PBEsol gives TlSe-type In₀.₅Ga₀.₅Te (+1% [100] uniaxial strain) an average volume per atom of 28.6 Å3/atom.

r2SCAN gives Ag₃Sn₅ (Pmmm, no. 47) an average volume per atom of 23.3 Å3/atom.

BLYP gives IrAlF₆ (R-3, no. 148) an average volume per atom of 12.6 Å3/atom.

SevenNet-l3i5 (machine-learned potential) gives SmB₅C (P4mm, no. 99) (+1% (001) biaxial strain) an average volume per atom of 9.9 Å3/atom.

PBEsol gives ordered Cd₀.₆Mg₀.₄Se₀.₆Te₀.₂S₀.₂ (Cm, no. 8) an average volume per atom of 27.7 Å3/atom.

PBEsol gives IrGa₂O₆ (Pnnm, no. 58) (-2% [100] uniaxial strain) an average volume per atom of 10.7 Å3/atom.

PBEsol+D3(BJ) gives InGeP (P3m1, no. 156) (-1.5% (0001) biaxial strain) an average volume per atom of 23.4 Å3/atom.

rVV10 predicts that C5H10CdN4O4S2 (P212121) (at 6 GPa) has an average volume per atom of 9.3 Å3/atom.

LAK predicts that ordered Sc₀.₇₅In₀.₂₅N (Pm-3m, no. 221) has an average volume per atom of 12.0 Å3/atom.

r2SCAN gives Cd₃Ni₄Si (P4/mmm, no. 123) (P = 9 GPa) an average volume per atom of 13.0 Å3/atom.

r2SCAN predicts that CrRh₄ (I4/m, no. 87) (-1% (001) biaxial strain) has an average volume per atom of 13.5 Å3/atom.

r2SCAN gives rock-salt NpSe an average volume per atom of 25.3 Å3/atom.

r2SCAN gives Mn₂CoNi₉ (P4/mmm, no. 123) an average volume per atom of 11.0 Å3/atom.

MACE-MPA-0 (machine-learned potential) predicts that ScWCo (Imma) has an average volume per atom of 15.9 Å3/atom.

SevenNet-l3i5 (machine-learned potential) predicts that Mn₂Fe₃Pt₂Co (Pmm2, no. 25) has an average volume per atom of 12.6 Å3/atom.

MS1 predicts that V2ReAl (P42/mmc) has an average volume per atom of 13.7 Å3/atom.